{"compound": "SnPt2STe3Se2", "space_group": "Cm", "method": "HSE06+D3(BJ)", "density of states within about 0.4 eV of the Fermi energy [states/eV per atom]": 0.125}